Calculated properties

Zr3TiO8 (Cmmm) / PBEsol / theoretical bandgap energy 2.6 eV
LiSbS2 (Pnma, No. 62), pressure: 3 GPa / vdW-DF-cx / theoretical bandgap energy 1.6 eV